{"compound": "FeMn3Ni3", "space_group": "R3m", "method": "DFT (r2SCAN)", "computed bandgap [eV]": 0.00}
{"compound": "BaAuZn2Pb", "space_group": "I4mm", "system": "on the lattice of BaAuZn2Ge", "method": "DFT (r2SCAN)", "mean nearest-neighbor separation [Å]": 2.752, "mean bond length between the Pb site and its 5 nearest neighbours [Å]": 2.713}
{"compound": "Hg3ZnS3Te", "space_group": "Pm", "method": "DFT (r2SCAN)", "Hg-site bond distance averaged over the first neighbor shell [Å]": 2.590}
{"compound": "CoPt2Cu2", "space_group": "P-3m1", "system": "on the lattice of CoNi2Cu2", "method": "v2-sregTM", "DOS near EF (about ±0.2 eV) [states/eV per atom]": 0.603, "spin polarization near EF [%]": -51.63, "largest single-site spin moment (m_max) [μ_B]": 1.665}